Within HSE06, an As vacancy near the interface of pseudomorphic Al0.25Ga0.75As on GaAs(001) (2.1 Å into the Al0.25Ga0.75As from interface 1, at a site bonded to 1 Al + 3 Ga) (remark: one site in one model; a metastable level; not converged with the cell's size; this method missed its lab check) is found to have a transition level above valence band of Al0.25Ga0.75As (-1/-2) of 1.28 eV, a transition level below conduction band of Al0.25Ga0.75As (-1/-2) of 0.29 eV, a transition level above valence band of GaAs (-2/-3) of 1.08 eV, a transition level below conduction band of GaAs (-2/-3) of 0.17 eV, a transition level above valence band of Al0.25Ga0.75As (-2/-3) of 1.21 eV and a transition level below conduction band of Al0.25Ga0.75As (-2/-3) of 0.36 eV.